Simulation summary

We ran r²SCAN + one-dimensional multiphonon theory with HSE06 coupling on the complex formed by Hf replacing Si and Mg replacing Si (Hf_Si–Mg_Si) in β-silicon nitride (N↑ − N↓ equivalent to 0 μB at q = 0 and 1 μB at q = -1) (remark: one vibration describes it poorly; from an extrapolated curve; other routes probably dominate; such values missed their lab check badly, and real capture can be far faster) and found that its hole capture cross-section σp at 300 K via direct multiphonon emission, defect charge q = -1 before capture is 2.1e-21 cm².

We ran DD-r²SCAN + one-dimensional multiphonon theory with HSE06 coupling on the complex formed by P replacing N and F in an interstitial position (P_N–F_i) in wurtzite gallium nitride (N↑ − N↓ equivalent to 0 μB at q = +1 and 1 μB at q = 0) (remark: one charge is never the lowest (negative U); one vibration describes it poorly; other routes probably dominate; such values missed their lab check badly, and real capture can be far faster) and found that its direct multiphonon electron capture cross-section at 300 K, charge state +1 is 1.3e-15 cm².

We ran DD-r²SCAN + one-dimensional multiphonon theory with HSE06 coupling on S replacing O (S_O) in HfZrO4 (HZO) (Pc) (on the O sublattice with 2 Hf and 1 Zr neighbours, average bond length 2.11 Å, total magnetization 1 μB for q = +3 and 0 μB for q = +2, in a metastable structure at q = +2) (remark: one charge is never the lowest (negative U); the carrier changes its orbital on the way; the host also self-traps holes; from an extrapolated curve; other routes probably dominate; such values missed their lab check badly, and real capture can be far faster) and found that its hole capture cross-section σp at 300 K via direct multiphonon emission, defect charge q = +2 before capture is 2.8e-21 cm².

When the complex formed by W replacing Hf and a vacant Hf site (W_Hf–Va_Hf) in monoclinic hafnium oxide (spin-polarized, total moment 1 μB at charge state +1 and 0 μB at charge state 0, not the lowest-energy structure but a metastable one at charge state 0) is calculated with HISS + one-dimensional multiphonon theory with HSE06 coupling (remark: one charge is never the lowest (negative U); the host also self-traps holes; from an extrapolated curve; near or past the s-wave limit, so it only shows fast capture; depends on where the coupling is taken; such values missed their lab check badly, and real capture can be far faster), the hole capture cross-section σp at 300 K via direct multiphonon emission, defect charge q = 0 before capture is 6.4e-15 cm².